First-principles data

[DFT (r2SCAN)] Ta-for-Al substitution at the coincidence-type interphase boundary between (110)-oriented NiAl and (0001)-oriented Ru, one solute per 0.93 nm² of interface, lattice-matched at 8:15 surface cells with a 30° twist, mismatch strain of -0.2% and -2.2% taken up by Ru (remark: not checked against measurements; an idealized interface, with no sites tried inside the Ru; the conductor would break within itself first): free-surface segregation energy from a substitutional site in bulk NiAl (negative if bound) (solute on the NiAl fracture surface) = -0.27 eV